DFT results

r2SCAN+rVV10 gives NbSe5 (Cmcm) a volume-normalised absorption cross-section of a small spherical particle in water over 400–700 nm of 17 μm²/μm³ and a volume-normalised absorption cross-section of a small spherical particle in water over 700–1350 nm of 5.5 μm²/μm³. DFT (r2SCAN) gives tetragonal Ru2Sc3Zr (P4/mmm, no. 123) a volume-normalised absorption cross-section of a small spherical particle in water over 400–700 nm of 16 μm²/μm³ and a volume-normalised absorption cross-section of a small spherical particle in water over 700–1350 nm of 6.2 μm²/μm³. DFT (r2SCAN) predicts that orthorhombic Ag3La3Pd (Imm2, no. 44) has a volume-normalised absorption cross-section of a small spherical particle in water over 400–700 nm of 26 μm²/μm³ and a volume-normalised absorption cross-section of a small spherical particle in water over 700–1350 nm of 6.1 μm²/μm³. DFT (r2SCAN) gives tetragonal In6NiY (P4/mmm, no. 123) a volume-normalised absorption cross-section of a small spherical particle in water over 400–700 nm of 10 μm²/μm³ and a volume-normalised absorption cross-section of a small spherical particle in water over 700–1350 nm of 4.1 μm²/μm³. DFT (r2SCAN) gives tetragonal AuIrNi2 (P4/mmm, no. 123) a volume-normalised absorption cross-section of a small spherical particle in water over 400–700 nm of 13 μm²/μm³ and a volume-normalised absorption cross-section of a small spherical particle in water over 700–1350 nm of 2.6 μm²/μm³. DFT (r2SCAN) predicts that tetragonal Fe2MoPt (I-4m2, no. 119) has a volume-normalised absorption cross-section of a small spherical particle in water over 400–700 nm of 7.8 μm²/μm³ and a volume-normalised absorption cross-section of a small spherical particle in water over 700–1350 nm of 3.7 μm²/μm³. DFT (r2SCAN) gives rhombohedral B2La3Ni7 (R-3m, no. 166) a volume-normalised absorption cross-section of a small spherical particle in water over 400–700 nm of 13 μm²/μm³ and a volume-normalised absorption cross-section of a small spherical particle in water over 700–1350 nm of 4.4 μm²/μm³. DFT (r2SCAN) gives tetragonal HfRhTi (P4/nmm, no. 129) a volume-normalised absorption cross-section of a small spherical particle in water over 400–700 nm of 14 μm²/μm³ and a volume-normalised absorption cross-section of a small spherical particle in water over 700–1350 nm of 4.4 μm²/μm³.